We ran DFT (r2SCAN) on hexagonal ZrMn$_{6}$Si$_{6}$ [P6/mmm] and found that its zz component of the Zr electric-field-gradient tensor in its principal axis system is -0.74 ×10²¹ V/m², its asymmetry parameter of the electric field gradient at Zr is 0.00, its modulus of the zirconium nuclear quadrupole coupling e²Qq/h is 3.13 MHz, its highest-frequency Zr NQR line is 0.939 MHz, its zz component of the Mn electric-field-gradient tensor in its principal axis system is -6.00 ×10²¹ V/m² and its asymmetry parameter of the electric field gradient at Mn is 0.37.
When monoclinic C$_{12}$H$_{12}$N$_{4}$S$_{2}$ [P2$_{1}$/c] is calculated with r²SCAN+rVV10, the zz component of the S electric-field-gradient tensor in its principal axis system is -21.3 ×10²¹ V/m², the asymmetry parameter of the electric field gradient at S is 0.84, the modulus of the sulfur nuclear quadrupole coupling e²Qq/h is 35.8 MHz and the highest-frequency S NQR line is 19.9 MHz.
We ran DFT (r2SCAN) on monoclinic Bi$_{5}$Ti$_{2}$O$_{12}$ [C2/m] and found that its zz component of the Ti electric-field-gradient tensor in its principal axis system is -4.24 ×10²¹ V/m², its asymmetry parameter of the electric field gradient at Ti is 0.90, its modulus of the titanium nuclear quadrupole coupling e²Qq/h is 25.3 MHz and its highest-frequency Ti NQR line is 4.95 MHz.
When orthorhombic YRhGa [Pnma] is calculated with DFT (r2SCAN), the zz component of the Y electric-field-gradient tensor in its principal axis system is 2.90 ×10²¹ V/m², the asymmetry parameter of the electric field gradient at Y is 0.32, the zz component of the Rh electric-field-gradient tensor in its principal axis system is 10.6 ×10²¹ V/m², the asymmetry parameter of the electric field gradient at Rh is 0.13, the zz component of the Ga electric-field-gradient tensor in its principal axis system is 5.35 ×10²¹ V/m² and the asymmetry parameter of the electric field gradient at Ga is 0.85.
We ran r²SCAN+U+rVV10 on trigonal RbNaFe$_{2}$I$_{8}$ [P-3] and found that its zz component of the Rb electric-field-gradient tensor in its principal axis system is -0.074 ×10²¹ V/m², its asymmetry parameter of the electric field gradient at Rb is 0.87, its modulus of the rubidium nuclear quadrupole coupling e²Qq/h is 0.240 MHz, its highest-frequency Rb NQR line is 0.134 MHz, its zz component of the Na electric-field-gradient tensor in its principal axis system is -0.093 ×10²¹ V/m² and its asymmetry parameter of the electric field gradient at Na is 0.10.
We ran DFT (r2SCAN) on tetragonal Mg$_{4}$IrCu [I422] and found that its zz component of the Mg electric-field-gradient tensor in its principal axis system is -3.35 ×10²¹ V/m², its asymmetry parameter of the electric field gradient at Mg is 0.31, its modulus of the magnesium nuclear quadrupole coupling e²Qq/h is 16.1 MHz, its highest-frequency Mg NQR line is 4.74 MHz, its zz component of the Cu electric-field-gradient tensor in its principal axis system is -11.1 ×10²¹ V/m² and its asymmetry parameter of the electric field gradient at Cu is 0.00.
We ran DFT (r2SCAN) on BaTa2O6 [P4/mmm] and found that its zz component of the Ba electric-field-gradient tensor in its principal axis system is -0.22 ×10²¹ V/m², its asymmetry parameter of the electric field gradient at Ba is 0.00, its modulus of the barium nuclear quadrupole coupling e²Qq/h is 1.25 MHz, its highest-frequency Ba NQR line is 0.624 MHz, its zz component of the Ta electric-field-gradient tensor in its principal axis system is 4.38 ×10²¹ V/m² and its asymmetry parameter of the electric field gradient at Ta is 0.00.
We ran DFT (r2SCAN) on monoclinic Hf$_{2}$CuGa$_{3}$ [Cm] and found that its zz component of the Cu electric-field-gradient tensor in its principal axis system is 1.98 ×10²¹ V/m², its asymmetry parameter of the electric field gradient at Cu is 0.44, its modulus of the copper nuclear quadrupole coupling e²Qq/h is 10.5 MHz and its highest-frequency Cu NQR line is 5.42 MHz.
We ran DFT (r2SCAN) on Co2HfIn [P4/mmm] and found that its zz component of the Co electric-field-gradient tensor in its principal axis system is -2.70 ×10²¹ V/m², its asymmetry parameter of the electric field gradient at Co is 0.00, its modulus of the cobalt nuclear quadrupole coupling e²Qq/h is 27.4 MHz, its highest-frequency Co NQR line is 5.87 MHz, its zz component of the Hf electric-field-gradient tensor in its principal axis system is 9.25 ×10²¹ V/m² and its asymmetry parameter of the electric field gradient at Hf is 0.00.
We ran DFT (r2SCAN) on tetragonal NbRhGa$_{2}$ [P4/mmm] and found that its zz component of the Nb electric-field-gradient tensor in its principal axis system is 6.07 ×10²¹ V/m², its asymmetry parameter of the electric field gradient at Nb is 0.00, its modulus of the niobium nuclear quadrupole coupling e²Qq/h is 47.0 MHz, its highest-frequency Nb NQR line is 7.83 MHz, its zz component of the Rh electric-field-gradient tensor in its principal axis system is 4.17 ×10²¹ V/m² and its asymmetry parameter of the electric field gradient at Rh is 0.00.
We ran DFT (r2SCAN) on triclinic LiNbAs$_{2}$O$_{7}$ [P1] and found that its zz component of the Li electric-field-gradient tensor in its principal axis system is 0.16 ×10²¹ V/m², its asymmetry parameter of the electric field gradient at Li is 0.46, its modulus of the lithium nuclear quadrupole coupling e²Qq/h is 0.155 MHz, its highest-frequency Li NQR line is 0.080 MHz, its zz component of the Nb electric-field-gradient tensor in its principal axis system is 7.24 ×10²¹ V/m² and its asymmetry parameter of the electric field gradient at Nb is 0.38.
We ran DFT (r2SCAN) on laurionite (Pb(OH)Cl) and found that its zz component of the H electric-field-gradient tensor in its principal axis system is 4.34 ×10²¹ V/m², its asymmetry parameter of the electric field gradient at H is 0.01, its modulus of the hydrogen nuclear quadrupole coupling e²Qq/h is 0.300 MHz, its highest-frequency H NQR line is 0.225 MHz, its zz component of the Cl electric-field-gradient tensor in its principal axis system is 2.31 ×10²¹ V/m² and its asymmetry parameter of the electric field gradient at Cl is 0.45.
When hexagonal Ca$_{3}$AgGa$_{3}$Si$_{2}$ [P-62m] is calculated with DFT (r2SCAN), the zz component of the Ga electric-field-gradient tensor in its principal axis system is -4.49 ×10²¹ V/m², the asymmetry parameter of the electric field gradient at Ga is 0.13, the modulus of the gallium nuclear quadrupole coupling e²Qq/h is 18.6 MHz, the highest-frequency Ga NQR line is 9.31 MHz, the zz component of the Si electric-field-gradient tensor in its principal axis system is -5.44 ×10²¹ V/m² and the asymmetry parameter of the electric field gradient at Si is 0.00.
When triclinic RbOsHBr$_{6}$ [P1] is calculated with r²SCAN+rVV10, the zz component of the Rb electric-field-gradient tensor in its principal axis system is -2.33 ×10²¹ V/m², the asymmetry parameter of the electric field gradient at Rb is 0.60, the modulus of the rubidium nuclear quadrupole coupling e²Qq/h is 7.52 MHz, the highest-frequency Rb NQR line is 3.97 MHz, the zz component of the H electric-field-gradient tensor in its principal axis system is 0.52 ×10²¹ V/m² and the asymmetry parameter of the electric field gradient at H is 0.21.
When tetragonal Ba$_{4}$CaZr$_{5}$O$_{15}$ [P4/mmm] is calculated with DFT (r2SCAN), the zz component of the Ca electric-field-gradient tensor in its principal axis system is -0.142 ×10²¹ V/m², the asymmetry parameter of the electric field gradient at Ca is 0.00, the modulus of the calcium nuclear quadrupole coupling e²Qq/h is 0.140 MHz and the highest-frequency Ca NQR line is 0.030 MHz.
When tetragonal Cr$_{8}$Fe [I4/mmm] is calculated with DFT (r2SCAN), the zz component of the Fe electric-field-gradient tensor in its principal axis system is 0.44 ×10²¹ V/m² and the asymmetry parameter of the electric field gradient at Fe is 0.00.
We ran DFT (r2SCAN) on tetragonal Sr$_{2}$Ag$_{3}$ZnSn$_{4}$ [P-4m2] and found that its zz component of the Sr electric-field-gradient tensor in its principal axis system is 2.53 ×10²¹ V/m², its asymmetry parameter of the electric field gradient at Sr is 0.29, its modulus of the strontium nuclear quadrupole coupling e²Qq/h is 18.7 MHz, its highest-frequency Sr NQR line is 3.09 MHz, its zz component of the Zn electric-field-gradient tensor in its principal axis system is -1.75 ×10²¹ V/m² and its asymmetry parameter of the electric field gradient at Zn is 0.00.
When tetragonal La$_{2}$Ir$_{3}$AuGe$_{4}$ [P-4m2] is calculated with DFT (r2SCAN), the zz component of the La electric-field-gradient tensor in its principal axis system is 4.94 ×10²¹ V/m², the asymmetry parameter of the electric field gradient at La is 0.64, the modulus of the lanthanum nuclear quadrupole coupling e²Qq/h is 24.6 MHz and the highest-frequency La NQR line is 5.04 MHz.
When orthorhombic Na$_{3}$BaSr$_{2}$Sb$_{2}$As [Amm2] is calculated with r²SCAN+rVV10, the zz component of the Ba electric-field-gradient tensor in its principal axis system is 8.57 ×10²¹ V/m², the asymmetry parameter of the electric field gradient at Ba is 0.21, the modulus of the barium nuclear quadrupole coupling e²Qq/h is 48.9 MHz, the highest-frequency Ba NQR line is 24.6 MHz, the zz component of the Sr electric-field-gradient tensor in its principal axis system is 3.96 ×10²¹ V/m² and the asymmetry parameter of the electric field gradient at Sr is 0.11.
We ran r²SCAN+rVV10 on orthorhombic Cs$_{3}$CrS$_{3}$ [Cmce] and found that its zz component of the Cr electric-field-gradient tensor in its principal axis system is 0.56 ×10²¹ V/m², its asymmetry parameter of the electric field gradient at Cr is 0.51, its modulus of the chromium nuclear quadrupole coupling e²Qq/h is 2.03 MHz and its highest-frequency Cr NQR line is 1.06 MHz.
We ran r²SCAN+U+rVV10 on VBr2 [P-3m1] and found that its zz component of the V electric-field-gradient tensor in its principal axis system is -0.124 ×10²¹ V/m², its asymmetry parameter of the electric field gradient at V is 0.16, its modulus of the vanadium nuclear quadrupole coupling e²Qq/h is 0.156 MHz, its highest-frequency V NQR line is 0.033 MHz, its zz component of the Br electric-field-gradient tensor in its principal axis system is -2.94 ×10²¹ V/m² and its asymmetry parameter of the electric field gradient at Br is 0.32.
When monoclinic CmO(OH) [P2$_{1}$/m] is calculated with DFT (r2SCAN), the zz component of the H electric-field-gradient tensor in its principal axis system is 4.52 ×10²¹ V/m², the asymmetry parameter of the electric field gradient at H is 0.00, the modulus of the hydrogen nuclear quadrupole coupling e²Qq/h is 0.312 MHz and the highest-frequency H NQR line is 0.234 MHz.
We ran r²SCAN+U on Na₂CeCl₅ [Cmcm] and found that its zz component of the Na electric-field-gradient tensor in its principal axis system is 0.155 ×10²¹ V/m², its asymmetry parameter of the electric field gradient at Na is 0.40, its modulus of the sodium nuclear quadrupole coupling e²Qq/h is 0.389 MHz and its highest-frequency Na NQR line is 0.200 MHz.
We ran DFT (r2SCAN) on BaAg2In6 [P4/mmm] and found that its zz component of the Ba electric-field-gradient tensor in its principal axis system is 2.51 ×10²¹ V/m², its asymmetry parameter of the electric field gradient at Ba is 0.00, its modulus of the barium nuclear quadrupole coupling e²Qq/h is 14.3 MHz, its highest-frequency Ba NQR line is 7.17 MHz, its zz component of the Ag electric-field-gradient tensor in its principal axis system is -1.91 ×10²¹ V/m² and its asymmetry parameter of the electric field gradient at Ag is 0.00.